Calculated properties

Q: What does transition-state theory on HSE06-D3(BJ)//r2SCAN+rVV10 give for the reaction O-Zr(MeCp)2(OMe)* + O3 → O-Zr(MeCp)(OMe)(MeCpO3)* (oxidant's insertion; following O-H* + Zr(MeCp)2Me(OMe) → O-Zr(MeCp)2(OMe)* + CH4; the grafted Zr is bonded to one O of the surface) on α-cristobalite SiO2(101) with 4.9 single silanols per nm² (1.63 nm² cell) (remark: not checked against measurements; one determinant describes ozone poorly)?
A: The log10 of the rate of crossing the barrier in s⁻¹ (from the gas at 1 Torr, per free site, 100 °C) is 1.9, the log10 of the rate of crossing the barrier in s⁻¹ (from the gas at 1 Torr, per free site, 200 °C) is 1.7, the log10 of the rate of crossing the barrier in s⁻¹ (from the gas at 1 Torr, per free site, 300 °C) is 1.5, the log10 of the rate of crossing the barrier in s⁻¹ (from the gas at 1 Torr, per free site, 400 °C) is 1.5, the log10 of the rate constant of crossing the barrier in s⁻¹ (from the adsorbed state, 100 °C) is 11.5 and the log10 of the rate constant of crossing the barrier in s⁻¹ (from the adsorbed state, 200 °C) is 11.8.

Q: What does transition-state theory on r2SCAN+rVV10 give for the etch step (*N)2(*NH)SiF + H2O(g) → (*N)(*NH)SiF(OH) + *NH (H2O breaking the Si-N back bond (to *N)) on β-Si3N4(0001) surface with 6.0 F atoms and 6.0 NH groups per nm² (cell area 1.50 nm²) (remark: this method missed its lab check on barriers)?
A: The log10 of the rate of crossing the barrier in s⁻¹ (from the gas at 1 Torr, per free site, 25 °C) is -20.0, the log10 of the rate of crossing the barrier in s⁻¹ (from the gas at 1 Torr, per free site, 250 °C) is -10.8, the log10 of the rate of crossing the barrier in s⁻¹ (from the gas at 1 Torr, per free site, 600 °C) is -5.8, the log10 of the rate constant of crossing the barrier in s⁻¹ (from the adsorbed state, 25 °C) is -17.4, the log10 of the rate constant of crossing the barrier in s⁻¹ (from the adsorbed state, 250 °C) is -5.5 and the log10 of the rate constant of crossing the barrier in s⁻¹ (from the adsorbed state, 600 °C) is 0.8.